With r2SCAN+rVV10, we obtain for a Ca-for-Cd substitution in sphalerite-type CdTe a Bader charge of the Ca atom in charge state 0 of 1.46 e.